Calculated properties

(100) face of bare copper, ordered monolayer of the phosphonic acid C6H7O3P (R-PO(OH)2 → RPO3* + H2, R = phenyl), molecular coverage 4.51 nm⁻², 2 per periodic cell by optB88-vdW on rev-vdW-DF2 geometries (remark: this kind of calculation missed its lab check; such changes were mostly too negative; noisy by about 0.05 eV) => work function shift ΔΦ on coating -0.08 eV
bare rutile TiO2(110), ordered monolayer of the thiol C8H18S (R-SH → RS* + H*, R = octyl, H* on a surface anion), 2.61 molecules per nm², 1 per cell by optB88-vdW on rev-vdW-DF2 geometries (remark: this kind of calculation missed its lab check; sensitive to the slab's thickness; such changes were mostly too negative) => Φ_coated − Φ_uncoated (step in E_vac at zero band bending) -0.74 eV
(110) face of bare tungsten, ordered monolayer of the phosphonic acid C4H11O3P (R-PO(OH)2 → RPO3H* + ½ H2, R = butyl), molecular coverage 4.72 nm⁻², 1 per periodic cell by BEEF-vdW on rev-vdW-DF2 geometries (remark: this kind of calculation missed its lab check; such changes were mostly too negative) => work function shift ΔΦ on coating -3.05 eV
clean α-Al2O3(0001) surface, ordered monolayer of the thiol C6H5F9S (R-SH → RS* + H*, R = 1H,1H,2H,2H-perfluorohexyl, H* on a surface anion), molecular coverage 2.56 nm⁻², 1 per periodic cell by BEEF-vdW on rev-vdW-DF2 geometries (remark: this kind of calculation missed its lab check; such changes were mostly too negative) => Φ_coated − Φ_uncoated (step in E_vac at zero band bending) 0.21 eV